Compound	Symmetry	Case	Method	Remark	Result
Ag2Al2S3Se	C2	(110) face, S termination above Al, from the bulk band edges	HSE06	-	conduction band minimum below the vacuum level 3.91 eV
Pd3Te2	Cmcm	(130) face, Pd termination above Te	r²SCAN	-	work function Φ 4.76 eV
Li3NaO4Si	I41/a	substitutional Mg impurity at the Na site	HSE06	further charges may be stable	(+/0) level relative to the valence band maximum 5.75 eV; (+/0) level's depth below the conduction band minimum 0.72 eV
AlBaNbO5	C2/c	substitutional N impurity at the O site, site multiplicity 4, Wyckoff letter e, coordinates 0 0.06 0.25	DD-RSH-CAM	-	(3+/2+) level relative to the valence band maximum 2.65 eV; (3+/2+) level's depth below the conduction band minimum 3.23 eV